Computed values

- zinc-blende InP (F-43m), vacancy of P, net spin 1 μB at charge 0 and 0 μB at charge -1: r²SCAN (remark: one charge is never the lowest (negative U); such values missed their lab check) spectral width of the emission at T = 0 K (h⁺ capture, initial q = -1) 0.13 eV
- beta-trisilicon tetranitride, Fe interstitial (Fe_i), spin magnetic moments of 2 and 1 μB in charge states -2 and -3, respectively: DD-r2SCAN (remark: the same atoms are lower as another defect; may be a broken-symmetry spin state; such values missed their lab check) spectral width of the emission at T = 0 K (h⁺ capture, initial q = -3) 0.49 eV
- indium gallium zinc oxide (#10), Rh-on-Ga substitution (Rh_Ga), cation-ordered cell, M = 0 μB at charge +2, M = 1 μB at charge +1: DD-r2SCAN (remark: a lower electronic state was found; such values missed their lab check) emission linewidth at 0 K for electron capture by the +2 charge state 0.56 eV
- hexagonal gallium mononitride, Pt-on-Ga substitution (Pt_Ga), spin magnetic moments of 1 and 2 μB in charge states +2 and +1, respectively: HISS (remark: such values missed their lab check) emission linewidth at 0 K for electron capture by the +2 charge state 0.40 eV
- baddeleyite-type hafnium(IV) oxide, Cu interstitial (Cu_i), spin magnetic moments of 0 and 1 μB in charge states +3 and +2, respectively: r²SCAN (remark: such values missed their lab check) emission linewidth at 0 K for electron capture by the +3 charge state 0.54 eV
- monoclinic zirconium(IV) oxide, Te-on-O substitution (Te_O), O site surrounded by 4 Zr atoms averaging 2.21 Å away, m_tot(q = +5) = 1 μB, m_tot(q = +4) = 0 μB, q = +4 not in its ground-state configuration: DD-r2SCAN (remark: it has rearranged away from the named sites; one charge is never the lowest (negative U); an unsure charge correction; the host also self-traps holes; such values missed their lab check) spectral width of the emission at T = 0 K (h⁺ capture, initial q = +4) 0.45 eV
- beta-Ga2O3 (C2/m), W on Ga's site, on the Ga site with 6 O neighbours at a mean 2.00 Å, net spin 0 μB at charge +3 and 1 μB at charge +2: DD-r2SCAN (remark: such values missed their lab check) emission linewidth at 0 K for electron capture by the +3 charge state 0.57 eV
- wurtzite aluminium nitride, Ni-on-Al substitution (Ni_Al), spin magnetic moments of 2 and 3 μB in charge states +1 and 0, respectively: HISS (remark: such values missed their lab check) emission linewidth at 0 K for electron capture by the +1 charge state 0.52 eV
- 4H-SiC (P63mc), interstitial Ag, net spin 1 μB at charge +2 and 0 μB at charge +1, in a metastable form at charge +1: r²SCAN (remark: such values missed their lab check) emission linewidth at 0 K for electron capture by the +2 charge state 0.34 eV
- cubic gallium monophosphide, W-on-Ga substitution (W_Ga), spin magnetic moments of 1 and 0 μB in charge states 0 and -1, respectively: r²SCAN (remark: such values missed their lab check) emission linewidth at 0 K for electron capture by the 0 charge state 0.12 eV, spectral width of the emission at T = 0 K (h⁺ capture, initial q = -1) 0.12 eV
- sapphire (aluminum(III) oxide), Hf-on-Al substitution (Hf_Al), spin magnetic moments of 0 and 1 μB in charge states +1 and 0, respectively: HISS (remark: such values missed their lab check) spectral width of the emission at T = 0 K (h⁺ capture, initial q = 0) 0.74 eV
- elemental silicon-I, Bi substitutional (Bi_Si), spin magnetic moments of 0 and 1 μB in charge states +1 and 0, respectively: HISS (remark: depends on the cell's size; such values missed their lab check) spectral width of the emission at T = 0 K (h⁺ capture, initial q = 0) 0.05 eV